First-principles data

At the SG4 level, BeZnCdS2Se (P21) (remark: doubtful: it includes the strain energy of another functional's geometry) shows a Be2CdS2Se–Zn2CdS2Se mixing energy (Cmc21 endmembers as reference) of 2.683 meV/atom.